At the r2SCAN+D3(BJ) level, hafnium trisulphide (space group P21/m, No. 11) (+3% [100] uniaxial strain, lateral dimensions fixed) shows an E_strain of 6.018 meV/atom and a σ_uniaxial (tensile > 0) of 2.961 GPa.

According to r2SCAN+D3(BJ), Ga7AlS8 (space group P3m1) (+0.5% uniaxial strain along [11-20]) has an E_strain of 0.189 meV/atom and a σ_uniaxial (tensile > 0) of 0.560 GPa.

According to PBEsol, antifluorite dimagnesium silicide (sheared by +3% between the [001] and [110] axes) has an E_strain of 2.709 meV/atom and a shear stress σ_s of 1.336 GPa.

According to rev-vdW-DF2, Cu2SrTe2 (space group I4/mmm, No. 139) (uniaxial strain ∥ [100]: +2.4%) has an E_strain of 3.749 meV/atom and a σ_uniaxial (tensile > 0) of 1.981 GPa.

At the SevenNet-l3i5+D3(BJ) (machine-learned potential) level, Ga2SeS (space group R3m, No. 160) (uniaxial strain ∥ [1-100]: -1%) shows an E_strain of 0.527 meV/atom and a σ_uniaxial (tensile > 0) of -0.737 GPa.

According to r²SCAN, AlGa3N4 (space group R3m, No. 160) (+1.6% [11-20] uniaxial strain, lateral dimensions fixed) has an E_strain of 3.400 meV/atom and a σ_uniaxial (tensile > 0) of 6.034 GPa.

At the rigid-ion Morse (force field) level, rock-salt strontium monoxide (space group Fm-3m, No. 225) (sheared by +2.4% between the [001] and [110] axes) shows an E_strain of 0.870 meV/atom and a shear stress σ_s of 0.682 GPa.

According to r²SCAN, Si4GeSn3 (space group Cm, No. 8) (-3% [100] uniaxial strain, lateral dimensions fixed) has an E_strain of 10.09 meV/atom and a σ_uniaxial (tensile > 0) of -4.312 GPa.

According to r²SCAN, AuK3CsCl3 (space group Pm-3m, No. 221) (+1.5% biaxial strain parallel to (111)) has an E_strain of 0.950 meV/atom and an average in-plane stress (tensile positive) of 0.275 GPa.

According to r2SCAN+rVV10, beta-plumbous oxide (space group Pbcm, No. 57) (-0.5% biaxial strain parallel to (100)) has an E_strain of 0.329 meV/atom and an average in-plane stress (tensile positive) of -0.548 GPa.

According to PBEsol, Pb5Sn3O12 (space group P1, No. 1) (-0.5% biaxial strain parallel to (001)) has an E_strain of 0.405 meV/atom and an average in-plane stress (tensile positive) of -0.903 GPa.

According to PBEsol, calcium indium oxide (space group Cmcm, No. 63) (+1.5% biaxial strain parallel to (100)) has an E_strain of 5.372 meV/atom and an average in-plane stress (tensile positive) of 4.480 GPa.

According to vdW-DF2, NiAs-type BaO (space group P63/mmc) (+2% biaxial strain in the (10-10) plane, other dimensions held) has an E_strain of 7.762 meV/atom and an average in-plane stress (tensile positive) of 2.860 GPa.

At the GFN1-xTB (tight binding) level, Si3Ge7 (space group R3m, No. 160) (+2% biaxial strain parallel to (0001)) shows an E_strain of 8.279 meV/atom and an average in-plane stress (tensile positive) of 2.697 GPa.

At the rev-vdW-DF2 level, CdI2-type silicon(IV) sulfide (+1% [11-20] uniaxial strain, lateral dimensions fixed) shows an E_strain of 1.023 meV/atom and a σ_uniaxial (tensile > 0) of 1.914 GPa.

At the PET-OMAD-S+D3(BJ) (machine-learned potential) level, zinc-blende indium monoantimonide (+1% biaxial strain parallel to (001)) shows an E_strain of 0.969 meV/atom and an average in-plane stress (tensile positive) of 0.494 GPa.